Calculated properties

[r²SCAN] Ta₁₀Ga₆C (tantalum gallium carbide) (space group #162): worst-axis ρ0λ = 36.9 ×10⁻¹⁶ Ω m²
[r²SCAN] Al1 Ir2 Mn2 Si1 Ti2 (space group #115): worst-axis ρ0λ = 440 ×10⁻¹⁶ Ω m², transport spin polarisation = -73 %
[r²SCAN] BaSrAuGa intermetallic (space group #38): worst-axis ρ0λ = 48.0 ×10⁻¹⁶ Ω m²
[r²SCAN] MgCu₄Zn₈ intermetallic (space group #87): worst-axis ρ0λ = 10.1 ×10⁻¹⁶ Ω m²
[r²SCAN+rVV10] La2YScBi4 (space group P2/m): worst-axis ρ0λ = 110 ×10⁻¹⁶ Ω m²
[r²SCAN] Nb3Rh4In (space group Pmma): worst-axis ρ0λ = 21.9 ×10⁻¹⁶ Ω m²
[r²SCAN] TaGe2 (space group P6222): worst-axis ρ0λ = 19.7 ×10⁻¹⁶ Ω m²
[r²SCAN] Lu₅Ni₁₉B₆ (lutetium nickel boride) (space group #191): worst-axis ρ0λ = 20.0 ×10⁻¹⁶ Ω m²
[r²SCAN] Mg₂PtSn₂ intermetallic (space group #2): worst-axis ρ0λ = 27.6 ×10⁻¹⁶ Ω m²
[r²SCAN] YMg₅Cu₂ intermetallic (space group #71): worst-axis ρ0λ = 11.7 ×10⁻¹⁶ Ω m²
[r²SCAN] Mg₂Au₂In intermetallic (space group #127): worst-axis ρ0λ = 13.0 ×10⁻¹⁶ Ω m²
[r²SCAN] Nb3Fe8Ga (space group R3m): worst-axis ρ0λ = 21.5 ×10⁻¹⁶ Ω m², transport spin polarisation = -11 %